Calculations on Heusler Ni$_{2}$CuSn (+4.5% shear strain between [110] and [001]) with r2SCAN meta-GGA yield a mean NN distance of 2.499 Å, a shortest Ni–X distance (X in the first shell) of 2.491 Å and a d$_{max}$ from Ni to its first coordination shell of 2.637 Å.
Calculations on Ag2PbSnO4 [P-6m2] (on the lattice of Na2PbSnO4) with r2SCAN meta-GGA yield a mean NN distance of 2.125 Å and an average distance from the Ag site to its 5 nearest neighbors of 2.345 Å.